the reaction CH3OH* → CH3O* + H* on Ru(0001) precovered with 2.9 tmm per nm², 1.02 nm² cell, tmm: trimethylenemethane; r²SCAN+rVV10//rev-vdW-DF2 (remark: the same calculation in rev-vdW-DF2 missed its lab check on clean surfaces' barriers); activation energy from the adsorbed reactant 0.72 eV; reverse activation energy relative to the separately adsorbed products 1.44 eV; energy of the activated complex relative to the reactant in the gas phase 0.42 eV
the reaction MoO2(acac)2* → MoO2(CH3C(O)CC(CH3)O)(acac)* + H* on Mo(110) precovered with 4.6 NH per nm², 1.75 nm² cell, acac: acetylacetonate; rev-vdW-DF2 (remark: this method missed its lab check on clean surfaces' barriers); activation energy from the adsorbed reactant 0.63 eV; energy of the activated complex relative to the reactant in the gas phase -4.87 eV; E_TS(covered) − E_TS(clean), both relative to the gas phase 0.54 eV
the reaction Ru(acac)2(CO)2* → Ru(CH3C(O)CHC(CH2)O)(acac)(CO)2* + H* on Al/Ru-terminated RuAl(110), acac: acetylacetonate; rev-vdW-DF2 (remark: this method missed its lab check); activation energy from the adsorbed reactant 0.06 eV; energy of the activated complex relative to the reactant in the gas phase -3.04 eV
reaction Si3H8* → SiH3SiH2* + SiH3* on Si-terminated NbSi2(10-12) precovered with 7.8 CH3O per nm², 1.53 nm² cell; optB88-vdW//rev-vdW-DF2 (remark: the same calculation in rev-vdW-DF2 missed its lab check on clean surfaces' barriers; the surface itself rearranges; an adsorbed state may be short-lived; it may split as it lands; only an estimate, as no saddle converged); activation energy from the adsorbed reactant 2.58 eV
reaction Cu(CF3C(O)CC(CF3)O)* → Cu* + CF3C(O)CC(CF3)O* on Al/Cu-terminated θ-CuAl2(101); rev-vdW-DF2 (remark: this method missed its lab check; an earlier saddle may be higher); activation energy from the adsorbed reactant 0.35 eV
scission of surface-bound Ir(CH2CHCH)(CO)3 into surface-bound Ir(CO)3 and CH2CHCH on Ir(211); optB88-vdW//rev-vdW-DF2 (remark: the same calculation in rev-vdW-DF2 missed its lab check); activation energy from the adsorbed reactant 0.23 eV
reaction CoCp(CO)2* → Co(CO)2* + (Cp)* on Co/Si-terminated CoSi(100) precovered with 5.1 I per nm², 1.56 nm² cell; RPBE//rev-vdW-DF2 (remark: DFT didn't follow the whole path; the reactant is unbound in this method, so this means little); activation energy from the adsorbed reactant 1.52 eV
the reaction NiI2* → NiI* + I* on Al-terminated NiAl(100); r²SCAN+rVV10//rev-vdW-DF2 (remark: the same calculation in rev-vdW-DF2 missed its lab check); activation energy from the adsorbed reactant 0.07 eV